DFT results

## orthorhombic LaZnO$_{2}$F (Pnma)
HSE results
formation energy: -2.83 eV atom⁻¹

## orthorhombic Ra$_{3}$Bi$_{4}$O$_{12}$ (Cmmm)
GGA-PBEsol results
formation energy: -1.61 eV atom⁻¹